compound  symmetry  case  functional  remark  result  experimental value
bismuth selenide chloride  #11  -  LDA  -  average volume per atom 27.8 Å³/atom  -
tantalum ruthenium chromium nitride TaRu2CrN4  #160  -  BEEF-vdW  -  density of electronic states g(E) within roughly 0.2 eV on either side of the Fermi level 0.370 states/eV per atom; spin polarization P close to the Fermi level 95.02 %; maximum spin magnetic moment on a single atom 2.767 Bohr magnetons  -
indium(I) fluoride  -  atomically thin sheet  MACE-MPA-0 (machine-learned potential)  doubtful: it relaxed to a cell whose proportions differ from the given one's by over 8%  mean 2D Young's modulus 15.48 N/m  -
MgCdHg2Te4  I-4m2  -  MACE-MPA-0 (machine-learned potential)  without LO-TO splitting  highest optical phonon frequency at Γ 177 1/cm  -
iron niobium fluoride FeNbF6  #225  AFM stacking of FM (311) layers  PBEsol  -  magnetization M 0.00 μ_B/atom  -
Ta-Hf-Ru compound Ta6HfRu  #69  -  PBEsol  -  average volume per atom 17.3 Å³/atom  -
HfFe2Ge  Fm-3m  -  r2SCAN  -  hole eff. mass (directional harmonic avg.) 0.316 m₀; Hill shear modulus 127.2 GPa; polycrystalline Young's modulus (Hill) 319.9 GPa; elastic stiffness c11 397.6 GPa; elastic stiffness c12 130.7 GPa  -
zinc diphosphide  #33  at a pressure of 20 GPa  HSE06  -  lattice parameter along the a axis 8.812 Å; cell length b 4.827 Å; length of lattice vector c 4.690 Å; density 4.240 g/cm³; avg. NN distance r_NN 2.126 Å; minimum distance from P to its nearest neighbors 2.089 Å  ZnP2 (phase not stated) at ambient pressure: density 3.51 g/cm³
Ba6SbP5  #157  -  PET-OMat-S (machine-learned potential)  -  Hill shear modulus 13.55 GPa; polycrystalline Young's modulus (Hill) 35.66 GPa; elastic stiffness c11 51.37 GPa; elastic stiffness c12 28.77 GPa; elastic stiffness c13 21.09 GPa; elastic stiffness c33 47.88 GPa  -
lead ruthenium tantalum oxide Pb2RuTaO6  #123  at a pressure of 5 GPa  TPSS  -  average volume per atom 12.6 Å³/atom  -
cesium yttrium bromide CsY2Br7  #65  -  PBEsol  -  ΔE_f -2.04 eV atom⁻¹  -
C4H12F4O2S2Sn2  #2  at a pressure of 4.5 GPa  HISS+SOC  -  calculated minimum direct energy gap 5.726 eV  -
NaGaSe2  Ibam  on the lattice of AgGaSe2  rev-vdW-DF2  -  electron band mass 0.34 m₀  -
Pt-Ag-Au compound Pt6AgAu  #123  -3% biaxial strain parallel to (001)  r²SCAN-L  -  average volume per atom 15.8 Å³/atom  -
Zr3NiGe2Si2  #25  at a pressure of 15 GPa  PBEsol  -  density of electronic states g(E) within roughly 0.2 eV on either side of the Fermi level 0.380 states/eV per atom  -
barium strontium platinum telluride BaSr3Pt4Te4  #12  uniaxially strained by -0.5% along [010]  r2SCAN  -  strain-induced change in total energy 0.136 meV/atom; applied uniaxial stress (σ > 0 for tension) -0.346 GPa  -